Calculated properties

r2SCAN+rVV10 run on Rb3Er3PuS8 (R-3m) finished: 300 K effective density of valence-band states N_V = 7.4e+19 cm⁻³, energy offset ΔE to the next same-spin valence band = 0.00 eV, energy separation between the spin-up and spin-down valence-band maxima = 0.44 eV
r²SCAN run on Pu(OH)2Br (#11) finished: enthalpy of formation = -2.03 eV/atom
r²SCAN run on Pd2AgAu (#160) finished: density of states at the Fermi level with spin-orbit coupling = 0.68 per eV per atom
r²SCAN run on NiCu2 (#164) finished: d_NN(Ni–Cu) = 2.49 angstrom
r2SCAN+rVV10 run on Y4AuAsTe2 (P2/m) finished: reflectivity (450 nm) = 33 %, reflectivity (550 nm) = 26 %, reflectivity (633 nm) = 24 %, reflectivity (650 nm) = 23 %
r2SCAN+U run on BaLaFe2O6 (#225) finished: absolute value of the nuclear quadrupole coupling constant of lanthanum = 0.644 MHz, highest zero-field quadrupole resonance frequency of the La nuclei = 0.138 MHz, electric field gradient V_zz at O = 9.51 ×10²¹ V/m², EFG asymmetry (O) = 0.52, absolute value of the nuclear quadrupole coupling constant of oxygen = 5.88 MHz, highest zero-field quadrupole resonance frequency of the O nuclei = 1.68 MHz
r²SCAN run on RbBiOsO6 (#149) finished: m_h (∥ ab) = 0.85 m_e
r2SCAN+rVV10 run on Tl4Br3Cl (#13) finished: average atomic basin volume of thallium from Bader analysis = 32.7 Å^3, average atomic basin volume of bromine from Bader analysis = 38.8 Å^3, average atomic basin volume of chlorine from Bader analysis = 33.0 Å^3